Formula & Symmetry & Case & Method & Calculated band gap [eV] \\
\hline
triclinic C$_7$H$_9$NO$_2$S & P1 & P = 2 GPa & HSE06+D3 & 4.97 \\
trigonal ZrSnS$_3$Te & P3m1 & - & HSE06 hybrid DFT & 0.00 \\